First-principles data

| compound | system | functional | remark | vertical ionization energy [eV] | adiabatic ionization energy (the cation is rearranged) [eV] | vertical electron affinity [eV] | adiabatic electron affinity [eV] | anion vertical detachment energy [eV] |
|---|---|---|---|---|---|---|---|---|
| gaseous ScH2(OH) | name: dihydrido(hydroxo)scandium | r2SCAN-D4//ωB97X-D3(BJ) | not checked against measurements | 9.17 | 7.02 | 0.53 | 0.76 | 0.96 |